formula; space group; system; functional; remark; result
HfZr2SiC4; P3m1; at 2.5 GPa; HSE06; -; volume change -1.490 %
carbon diselenide (CSe2); P-3m1; -; mBEEF; doubtful: it includes the strain energy of another functional's geometry; ΔE relative to Pnma 920.5 meV atom⁻¹
SrRhO6Cl; P312; -; r2SCAN; doubtful: two programs disagree under PBEsol; heat of formation -0.78 eV atom⁻¹
Co-Au-In compound CoAu2In; Pmmm; -; PBEsol; -; V/N 16.0 Å³ per atom
C34H24Se2; C2/c; -; r2SCAN+D4; -; calculated E_gap 0.84 eV
NbGaF3; Pm-3m; -; vdW-DF-cx; -; calculated E_gap 0.00 eV
Hf-Fe-Pt compound HfFe4Pt; F-43m; spins parallel; BEEF-vdW; -; "DOS near EF (about ±0.2 eV) 0.935 states/eV per atom; DOS spin polarization near EF -34.93 %; max. atomic spin moment ms 2.215 μ_B"
Sc2TaNbO8; Pnc2; -1.2% biaxial strain in the (001) plane; r2SCAN; doubtful; harmonic average of the effective mass of holes over crystal directions 0.948 mₑ
Pt5Ge; Cmmm; -; PET-OMat-S (machine-learned potential); -; V/N 15.6 Å³ per atom
francium rubidium tantalum telluride (FrRb2TaTe4); I-42m; I-42m order; sX-LDA; -; calculated E_gap 1.67 eV
ZrTiSe2Te2; P-3m1; -; rev-vdW-DF2; -; heat of formation -1.02 eV atom⁻¹
Al3SbAs2; P-3m1; -; OFR2; -; calculated E_gap 0.00 eV
Zr5Al2Ge3; R-3m; -; PBEsol; -; V/N 20.8 Å³ per atom
Cr-Pt-Al compound Cr3Pt12Al; P4/mmm; -; WC; -; "DOS near EF (about ±0.4 eV) 0.966 states/eV per atom; DOS spin polarization near EF 51.90 %; max. atomic spin moment ms 2.633 μ_B"
Ta-Pd compound TaPd8; I4/mmm; -; PBEsol; -; "single-crystal elastic constant C33 273.6 GPa; single-crystal elastic constant C44 110.1 GPa; Poisson's ratio νH in the Hill approximation 0.342; longitudinal wave speed cL in a polycrystal 4.950 km s⁻¹; aggregate shear-wave velocity VS 2.427 km s⁻¹; ΘD (elastic) 331.2 K"
SrPbHgO2Cl2; Cm; on the lattice of BaPbHgO2Cl2; r2SCAN; -; ΘD (elastic) 152.7 K
Pd-Au-Pb compound Pd12AuPb3; P4/mmm; -; HSE06; -; calculated E_gap 0.00 eV
Na2N2F; C2/m; -; r2SCAN; -; V/N 12.4 Å³ per atom
indium gallium aluminum arsenide (In2Ga3AlAs6); C2; C2 order with 36% unlike pairs; PBEsol; -; V/N 24.5 Å³ per atom
Ti-Nb-Ni-Zn compound TiNbNi2Zn2; P-3m1; +1.5% biaxial strain in the (0001) plane; AM05; -; DOS near EF (about ±0.2 eV) 0.505 states/eV per atom
barium osmium nitride (Ba2OsN2); I4/mmm; -; EV93; -; calculated E_gap 0.31 eV
Ta-Co compound Ta8Co; I4/mmm; -3% biaxial strain in the (001) plane; PBEsol+DMFT; -; "maximum long-time d-shell magnetic moment in the paramagnetic phase 0.224 μ_B; max. d-shell μ_inst 1.500 μ_B; QP mass enhancement 1.056"
Nb-W-Pt-Al compound NbW2Pt2Al4; C222; -; PBEsol; -; heat of formation -0.20 eV atom⁻¹
Ag2CoSiTe4; I-42m; +2.4% biaxial strain in the (001) plane, other dimensions held; r2SCAN; -; "max. atomic spin moment ms 2.360 μ_B; strain energy 9.779 meV atom⁻¹; mean biaxial stress (tension positive) 2.188 GPa"